With the study of a defect (r2SCAN, against HSE06's band edges), we obtain for a Ni interstitial in zinc blende CdSe [F4̄3m] a defect formation energy at mid-gap under the most favorable growth conditions of 1.18 eV and an interstitial formation energy at mid-gap (elemental reference) of 1.18 eV. With DFT (r2SCAN), we obtain for tetragonal BaAg₄As₂ [P4₂/mnm] a V/N of 21.5 Å^3/atom. Calculations on vanadium on the Si site in wurtzite SiC with r2SCAN, against HSE06's band edges yield a donor transition level below the conduction band minimum of 1.76 eV, an energy depth of the deepest V-related level of 1.40 eV and an acceptor CTL w.r.t. VBM of 2.10 eV. With DFT (r2SCAN), we obtain for monoclinic Pd₅Ge [C2/m] a ΔE_H* (r2SCAN) of -0.62 eV, a CO adsorption energy (r2SCAN) of -1.993 eV and a r2SCAN adsorption energy of H relative to that of CO of 1.37 eV. With r2SCAN+rVV10, we obtain for cubic K₆CdBr₈ [Fm3̄m] a shear modulus of elasticity of 8 GPa and a modulus of elasticity in tension of 22 GPa. Calculations on triclinic Sc₃Ni₂ [P1̄] (elements: metals) with DFT (r2SCAN) yield a lowest energy change on exchanging the positions of two dissimilar atoms of 1.08 eV. With r2SCAN+rVV10, we obtain for lautite (CuAsS) an area-weighted mean surface energy from the Wulff construction of 0.63 J/m2, a percentage of total facet area from the dominant form in the equilibrium morphology of 15 %, a Wulff shape flatness of 1.076, a Wulff shape elongation of 1.03, a Wulff shape sphericity Ψ of 0.96 and a formation energy of a 5 nm nanoparticle of -0.142 eV/atom. Calculations on monoclinic TiTaSbO₆ [Cc] with DFT (r2SCAN) yield a V/N of 12.3 Å^3/atom. Calculations on orthorhombic DyPdGe [Imm2] with DFT (r2SCAN) yield a formation energy per atom of -1.06 eV/atom. With G0W0@r2SCAN (with r2SCAN's spin-orbit coupling added), we obtain for In2Ti2O7 [C2/m] a calculated minimum direct band gap (G0W0+SOC) of 5.22 eV and a calculated G0W0+SOC direct–fundamental gap difference of 0.00 eV. Calculations on SrTi7Co16Ge8 [Fm-3m] with DFT (r2SCAN) yield a shear modulus of elasticity of 86 GPa and a modulus of elasticity in tension of 223 GPa. Calculations on hexagonal Re₃Fe₂Si₃ [P6₃/mcm] with DFT (r2SCAN) yield a ρ of 12.65 g/cm³, a signed distance to the hull of all other phases (positive above) of -24 meV atom⁻¹, a cohesion energy of 5.99 eV/atom and a density of states at the Fermi energy of 0.47 per eV per atom. Calculations on double perovskite Ba₂YBiO₆ [Fm3̄m] (gap: HSE06, wavelength: 589, thickness: 500) with r2SCAN with spin-orbit coupling, by independent particles and with the shift to HSE06's gap, where absorption reaches 1 per μm (remark: 0.49 eV above the gap) yield a threshold energy hν for an absorption coefficient of 1 per μm including the spin-orbit interaction of 4.46 eV. Calculations on a neutral S-site vacancy in tetragonal In₂GeS [I4̄2d] with r2SCAN+rVV10 yield a vacancy-induced Δμ_tot of 0.00 μB. With DFT (r2SCAN), we obtain for monoclinic Ba₄PdSn₁₁O₁₆ [Pm] a net magnetization of 0.00 μB per atom. With DFT (r2SCAN), we obtain for monoclinic PbMg₇Zn₅₆O₆₄ [Cm] a net magnetization of 0.00 μB per atom. With r2SCAN+D4, we obtain for Nb2Te [C2/m] a bulk modulus B of 48 GPa. Calculations on orthorhombic ScNiZn(130) [Cmcm] (ISPIN = 1) with DFT (r2SCAN) yield a surface energy of 1.49 J/m2. With DFT (r2SCAN), we obtain for monoclinic Sc₂Ni₆Si [C2/m] a ρ of 6.91 g/cm³, a signed distance to the hull of all other phases (positive above) of 17 meV atom⁻¹, a cohesion energy of 5.04 eV/atom and a density of states at the Fermi energy of 0.62 per eV per atom. With DFT (r2SCAN), we obtain for monoclinic YPd₆Cd₅ [P2/m] a ρ of 10.14 g/cm³, a signed distance to the hull of all other phases (positive above) of 13 meV atom⁻¹, a cohesion energy of 3.38 eV/atom and a density of states at the Fermi energy of 0.41 per eV per atom. With hybrid DFT (HSE06), we obtain for CdSnP₂ chalcopyrite a valence-band Nv*K* at the HSE06 level of 1.0, a smallest principal hole effective mass (HSE06) of 0.34 m_e, a maximum effective mass of holes over all directions with the HSE06 hybrid functional of 0.51 m_e, a minimum same-k energy spacing between the topmost valence band and the next near the valence band maximum in HSE06 of 0.06 eV, an assured HSE06 complexity factor for holes of 1.0 and an assured valence-band density of states effective mass at the HSE06 level of 0.43 m_e. With DFT (r2SCAN), we obtain for tetragonal Ca₅Ac₂ [I4/mmm] a ρ of 3.52 g/cm³, a signed distance to the hull of all other phases (positive above) of 7 meV atom⁻¹, a cohesion energy of 2.49 eV/atom and a density of states at the Fermi energy of 1.24 per eV per atom. With DFT (r2SCAN), we obtain for triclinic Ba₁₂NiRu₃O₂₈ [P1] a shear modulus of elasticity of 31 GPa and a modulus of elasticity in tension of 80 GPa. Calculations on monoclinic Rh₄GeAs₃ [Pm] with DFT (r2SCAN) yield a net magnetization of 0.00 μB per atom. With DFT (r2SCAN), we obtain for hexagonal Zn₂TaN₃ [P6₃mc] a formation energy per atom of -0.68 eV/atom. With r2SCAN+rVV10, we obtain for monoclinic ordered AgIn₀.₅Ga₀.₅TeSe [C2] a bulk modulus B of 50 GPa. With r2SCAN+rVV10, we obtain for SrAg6Si2 [P4/mmm] a shear modulus of elasticity of 35 GPa and a modulus of elasticity in tension of 93 GPa. Calculations on MgCdTe2 [P-4m2] with r2SCAN, without spin-orbit coupling, averaged at 300 K, over all directions yield an average hole effective mass of 0.79 m_e. Calculations on cubic HfMoZn₄(100) [F4̄3m] with DFT (r2SCAN) yield a surface energy of 2.02 J/m2. With r2SCAN, harmonic, we obtain for cubic Ti₇Co₁₆Ge₈Bi [Fm3̄m] a softest optical mode frequency at the Γ point (r2SCAN, negative for an unstable mode) of 101 cm-1, an ω_max(Γ) (r2SCAN, no LO-TO splitting) of 307 cm-1, a minimum r2SCAN phonon frequency at cell-doubling zone-boundary points (negative if imaginary) of 68 cm-1, a frequency of the leading phonon instability in r²SCAN (negative, 0 if no mode is unstable) of 0 cm-1, a highest lattice vibrational frequency from the r2SCAN meta-GGA of 308 cm-1 and a first moment of the normalized r2SCAN phonon density of states of 199 cm-1. Calculations on a neutral Cu-site vacancy in tetragonal Cu₂BeGeS₄ [I4̄] with DFT (r2SCAN) yield a vacancy-induced Δμ_tot of 0.00 μB. Calculations on cubic V₆NiSi [Pm3̄] with DFT (r2SCAN) yield a ρ of 6.44 g/cm³, a signed distance to the hull of all other phases (positive above) of 26 meV atom⁻¹, a cohesion energy of 4.98 eV/atom and a density of states at the Fermi energy of 1.12 per eV per atom.